DFT results

r²SCAN+rVV10 gives Li substituting for Zn in Mg3ZnO4 (Pm-3m) (1 in 8) a ΔE_sub of -0.1 eV.

r²SCAN+rVV10 predicts that a N_O center (next to 2 Ta and 1 W) in tetragonal WTaO₄ (P4̄2₁m, no. 113) (substitution level 1/16) has a ΔE_sub of 3.0 eV.

DFT-PBEsol gives an As_Ge center in tetragonal Si₂CGe (P4̄m2, no. 115) (substitution level 1/8) a ΔE_sub of 0.1 eV.

DFT (LDA) predicts that a Br_S center in hexagonal WMoS₂Se₂ (P6̄m2, no. 187) (substitution level 1/8) (remark: doubtful: it includes the strain energy of another functional's geometry) has a ΔE_sub of 1.7 eV.

SevenNet-0 (machine-learned potential) gives Ba substituting for K in KMgH3 (Pm-3m) (1 in 8) a ΔE_sub of -1.1 eV.

r²SCAN+D3(BJ)-ATM gives a Ca_Sc center in half-Heusler ScPtSb (substitution level 1/16) (remark: doubtful) a ΔE_sub of 0.7 eV.

rSCAN predicts that a Ga_Mg center in face-centered cubic magnesium (substitution level 1/27) has a ΔE_sub of -0.3 eV.

MACE-MPA-0 (machine-learned potential) gives As substituting for O (site 4 of 4) in BaSrTi2O6 (Pm) (1 in 18) a ΔE_sub of 7.7 eV.

DFT (LDA) predicts that Ga substituting for Ge (site 4 of 4) in GeSi2 (Cm) (1 in 12) (remark: doubtful: it includes the strain energy of another functional's geometry) has a ΔE_sub of 0.5 eV.

PET-OMat-S (machine-learned potential) predicts that I substituting for S (site 2 of 2) in Cd5S2SeTe2 (Cm) (1 in 6) has a ΔE_sub of 0.3 eV.

DFT-PBE predicts that a Nb_Mo center (site 2 of 2) in hexagonal MoN (molybdenum mononitride) (P6₃/mmc, no. 194) (substitution level 1/16) has a ΔE_sub of -1.4 eV.

DFT-PBEsol predicts that a Ta_Zr center in hexagonal ordered Hf₀.₅Zr₀.₅ (P6̄m2, no. 187) ((0001)-oriented, in-plane biaxial strain of +2%, 1 of 18 sites doped) has a ΔE_sub of 0.7 eV.

DFT-r2SCAN predicts that a B_C center in trigonal Hf₂TiCN₂ (P3m1, no. 156) (substitution level 1/4) has a ΔE_sub of 1.0 eV.

DFT-r2SCAN predicts that an O_C center in rhombohedral HfWCGe (R3m, no. 160) (substitution level 1/7) (remark: doubtful) has a ΔE_sub of -1.0 eV.

PET-OMat-S (machine-learned potential) gives Fe substituting for Ir in CeIr2 (Fd-3m) (1 in 16) a ΔE_sub of 0.8 eV.

PW91 gives an As_Ge center (next to 4 Ge) in rhombohedral ordered Si₀.₅Ge₀.₅ (R3̄m, no. 166) (substitution level 1/16) (remark: doubtful: it includes the strain energy of another functional's geometry) a ΔE_sub of 0.5 eV.

SevenNet-0 (machine-learned potential) gives an As_S center in 2H-tantalum disulfide (substitution level 1/16) (remark: doubtful: it includes the strain energy of another functional's geometry) a ΔE_sub of 1.2 eV.

PET-OMat-S (machine-learned potential) gives a N_C center in rhombohedral C (carbon) (R3̄m, no. 166) ((111)-oriented, in-plane biaxial strain of +0.5%, 1 of 32 sites doped) a ΔE_sub of 0.8 eV.

SevenNet-0+D3(BJ) (machine-learned potential) predicts that B substituting for Si in SiC (I-4m2) (under -1.2% of biaxial strain in the (001) plane, 1 in 16) has a ΔE_sub of 1.7 eV.

PET-OMat-S (machine-learned potential) gives a Ge_Si center (site 3 of 4) in monoclinic ZrPt₃Si₄ (Pm, no. 6) (substitution level 1/16) a ΔE_sub of 0.2 eV.

AM05 gives a Bi_Hf center in tetragonal HfZrGeTiO₈ (I4̄, no. 82) (substitution level 1/4) (remark: doubtful: it includes the strain energy of another functional's geometry) a ΔE_sub of 8.7 eV.

PBE+D3(BJ) gives a Br_Se center (site 5 of 5) in trigonal ordered NbS₀.₇₅Se₁.₂₅ (P3m1, no. 156) (substitution level 1/15) a ΔE_sub of -0.5 eV.

WC gives a Pb_Ag center in rhombohedral ordered AgCl₀.₅Br₀.₅ (R3̄m, no. 166) (substitution level 1/14) (remark: doubtful: it includes the strain energy of another functional's geometry) a ΔE_sub of 0.1 eV.

DFT-r2SCAN predicts that a B_C center (next to 6 Nb) in trigonal HfNbAlC (P3̄m1, no. 164) (substitution level 1/8) (remark: doubtful: it includes the strain energy of another functional's geometry) has a ΔE_sub of 0.3 eV.